| Crystal | Space group | System | Theory | Remark | Result |
|---|---|---|---|---|---|
| hexagonal intermetallic NbCu₂ | P6/mmm, No. 191 | Mo(Nb) defect, substituted fraction x = 1/12 | r2SCAN+rVV10 | - | mean density of states in a window of roughly ±0.4 eV centred on E_F 0.355 states/eV per atom |
| tetragonal intermetallic Mg₅Sc₄ | I4/mmm, No. 139 | - | MN12-SX | - | mean density of states in a window of roughly ±0.4 eV centred on E_F 0.789 states/eV per atom |
| orthorhombic TaNbMnB₄ (tantalum niobium manganese boride) | Imm2, No. 44 | Ti(Ta) defect, substituted fraction x = 1/5 | HISS | - | mean density of states in a window of roughly ±0.4 eV centred on E_F 0.169 states/eV per atom; spin polarisation near the Fermi level 4.63 %; M_tot per cell 14.12 Bohr magnetons; highest spin magnetic moment among all atomic sites 3.360 Bohr magnetons |
| triclinic intermetallic Ca₃Ag₄Al₇ | P1̄, No. 2 | neutral V(Ca) defect (17-fold site), 28-atom host supercell | r2SCAN+D3(BJ) | - | mean density of states in a window of roughly ±0.4 eV centred on E_F 0.344 states/eV per atom |
| tetragonal intermetallic Au₈Sn | I4/mmm, No. 139 | - | HSE06 | - | mean density of states in a window of roughly ±0.4 eV centred on E_F 0.253 states/eV per atom |
| trigonal Hf₃S₃Se₂Te | P3m1, No. 156 | neutral Se(Te) defect, 36-atom host supercell | HSE06+D3(BJ) | - | mean density of states in a window of roughly ±0.4 eV centred on E_F 0.078 states/eV per atom |
| tetragonal SrRuIrSi₂ (strontium ruthenium iridium silicide) | I4̄m2, No. 119 | - | PBEsol | - | mean density of states in a window of roughly ±0.4 eV centred on E_F 0.419 states/eV per atom |
| trigonal intermetallic AuAl | P3̄1m, No. 162 | Tl(Al) defect, substituted fraction x = 1/18 | OFR2 | - | mean density of states in a window of roughly ±0.4 eV centred on E_F 0.217 states/eV per atom |
| triclinic intermetallic La₈AgGa₂ | P1̄, No. 2 | neutral V(Ga) defect, 33-atom host supercell | HSE06 | - | mean density of states in a window of roughly ±0.4 eV centred on E_F 0.881 states/eV per atom |
| tetragonal Ni₉Sn₂Sb (nickel tin antimonide) | I4/mmm, No. 139 | neutral V(Sn) defect, 48-atom host supercell | r²SCAN | - | mean density of states in a window of roughly ±0.4 eV centred on E_F 0.998 states/eV per atom |
| tetragonal intermetallic NbCo₂Pt | P4/mmm, No. 123 | neutral Nb(Pt) defect, 32-atom host supercell | r2SCAN+rVV10 | - | mean density of states in a window of roughly ±0.4 eV centred on E_F 0.506 states/eV per atom; spin polarisation near the Fermi level -15.78 %; M_tot per cell 10.19 Bohr magnetons; highest spin magnetic moment among all atomic sites 0.946 Bohr magnetons |
| cubic intermetallic VMo | Fd3̄m, No. 227 | - | vdW-DF3-opt2 | - | mean density of states in a window of roughly ±0.4 eV centred on E_F 0.872 states/eV per atom |
| trigonal MnBa₃Sb₂O₉ | P3̄m1, No. 164 | Sn(Sb) defect, substituted fraction x = 1/4 | PBEsol | - | mean density of states in a window of roughly ±0.4 eV centred on E_F 0.116 states/eV per atom; spin polarisation near the Fermi level 60.95 %; M_tot per cell 8.525 Bohr magnetons; highest spin magnetic moment among all atomic sites 3.888 Bohr magnetons |
| cubic intermetallic Au₃In | Pm3̄m, No. 221 | neutral Cᵢ defect, 32-atom host supercell | PBEsol | - | mean density of states in a window of roughly ±0.4 eV centred on E_F 0.341 states/eV per atom |
| hexagonal YPd₃AuB (yttrium palladium gold boride) | P6/mmm, No. 191 | - | r2SCAN-L | - | mean density of states in a window of roughly ±0.4 eV centred on E_F 0.397 states/eV per atom |
| tetragonal HfTa₂MoC₄ (hafnium tantalum molybdenum carbide) | I4̄m2, No. 119 | - | PBEsol | - | mean density of states in a window of roughly ±0.4 eV centred on E_F 0.384 states/eV per atom |
| rhombohedral intermetallic Ca₂RuZn₃ | R3̄m, No. 166 | - | PBEsol | - | mean density of states in a window of roughly ±0.4 eV centred on E_F 0.512 states/eV per atom |
| tetragonal ordered LaPt₂Sn₀.₅Si₁.₅ | P4̄m2, No. 115 | neutral V(Si) defect (5-fold site), 30-atom host supercell | HSE06 | - | mean density of states in a window of roughly ±0.4 eV centred on E_F 0.403 states/eV per atom |
| Ba3Zn2Sn2 | C2/m | - | HSE06 | - | mean density of states in a window of roughly ±0.4 eV centred on E_F 0.442 states/eV per atom |
| tetragonal intermetallic ZrMnRh₂ | P4/mmm, No. 123 | - | PBEsol | not the ground state | mean density of states in a window of roughly ±0.4 eV centred on E_F 0.562 states/eV per atom; spin polarisation near the Fermi level -3.47 %; highest spin magnetic moment among all atomic sites 3.821 Bohr magnetons |
| rhombohedral LiIrPb₂O₆ (lithium iridium lead oxide) | R3, No. 146 | In(Pb) defect (site 2 of 2), substituted fraction x = 1/8 | r2SCAN+SOC | - | mean density of states in a window of roughly ±0.4 eV centred on E_F 0.340 states/eV per atom |
| orthorhombic intermetallic RuNi₅ | Pmmn, No. 59 | - | PBEsol | - | mean density of states in a window of roughly ±0.4 eV centred on E_F 1.619 states/eV per atom; spin polarisation near the Fermi level -12.29 %; highest spin magnetic moment among all atomic sites 0.586 Bohr magnetons |
| hexagonal intermetallic Nb₂PtAl₃ | P6₃/mmc, No. 194 | - | PBEsol | - | mean density of states in a window of roughly ±0.4 eV centred on E_F 0.407 states/eV per atom |
| CaAu6Ge2 | P4/mmm | neutral Au vacancy (12-fold site), 36-atom cell | r2SCAN+rVV10 | - | mean density of states in a window of roughly ±0.4 eV centred on E_F 0.286 states/eV per atom |